Calculated properties

Formula & Space group & Theory & r2SCAN superconducting transition temperature from isotropic Eliashberg theory [K] & measured \\
\hline
Hf5VC6 & C2/m & isotropic Eliashberg theory in r2SCAN & 5.3 & - \\
HfTiPt6 & P63/mmc & isotropic Eliashberg theory in r2SCAN & 0.0 & - \\
Ti4SiN3 & P63/mmc & isotropic Eliashberg theory in r2SCAN & 6.7 & - \\
Mo3As2Te2 & R3m, no. 160 & isotropic Eliashberg theory in r2SCAN & 0.3 & - \\
AcCd2 & Imma & isotropic Eliashberg theory in r2SCAN & 2.0 & - \\
Hf2Zr3Ga3 & P63/mcm, no. 193 & isotropic Eliashberg theory in r2SCAN & 4.1 & - \\
RaThAuHgPb2 & P3m1, no. 156 & isotropic Eliashberg theory in r2SCAN & 0.0 & - \\
Sc2Os3Al & P63/mmc, no. 194 & isotropic Eliashberg theory in r2SCAN & 7.8 & - \\
Li2Sc2MgTi2B12 & R3m, no. 160 & isotropic Eliashberg theory in r2SCAN & 0.4 & - \\
HoTaC2 & R-3m & isotropic Eliashberg theory in r2SCAN & 0.0 & - \\
Zr3Ti2Ir3 & P63/mcm, no. 193 & isotropic Eliashberg theory in r2SCAN & 2.9 & - \\
ZnTi4N5 & I4/m, no. 87 & isotropic Eliashberg theory in r2SCAN & 5.3 & - \\
Pd5BH4 & C2/m, no. 12 & isotropic Eliashberg theory in r2SCAN & 1.1 & - \\
Nb3C2H & Immm, no. 71 & isotropic Eliashberg theory in r2SCAN & 0.2 & - \\
AcBi2 & C2/m, no. 12 & isotropic Eliashberg theory in r2SCAN & 0.7 & - \\
D022 TaPt3 & - & isotropic Eliashberg theory in r2SCAN & 0.0 & - \\
Ti3Pt3GaGeSi & Cm, no. 8 & isotropic Eliashberg theory in r2SCAN & 0.0 & - \\
ThTl3 & Pm-3m, no. 221 & isotropic Eliashberg theory in r2SCAN & 0.3 & superconducting temperature = 0.87 K \\
RaHg & Cmcm, no. 63 & isotropic Eliashberg theory in r2SCAN & 0.4 & - \\
Ba6IrAu & C2 & isotropic Eliashberg theory in r2SCAN & 0.0 & - \\
Ti2TaMoC4 & P2/m, no. 10 & isotropic Eliashberg theory in r2SCAN & 8.9 & - \\
Ti4Ta2C5 & C2/m, no. 12 & isotropic Eliashberg theory in r2SCAN & 0.0 & - \\
ScMgTiB6 & P6/mmm & isotropic Eliashberg theory in r2SCAN & 0.4 & - \\
Pd3BiTe & R3 & isotropic Eliashberg theory in r2SCAN & 0.6 & - \\
V6GaAs & F4132, no. 210 & isotropic Eliashberg theory in r2SCAN & 20.3 & - \\
K2Na2Ta3WO12 & R3m & isotropic Eliashberg theory in r2SCAN & 0.0 & - \\
hexagonal PtPb & - & isotropic Eliashberg theory in r2SCAN & 2.5 & - \\
CsTa6S8 & P-6, no. 174 & isotropic Eliashberg theory in r2SCAN & 0.9 & - \\
HoScRu2B4 & Pmn21, no. 31 & isotropic Eliashberg theory in r2SCAN & 19.1 & - \\
Ba2Pt2Au & Immm, no. 71 & isotropic Eliashberg theory in r2SCAN & 0.0 & - \\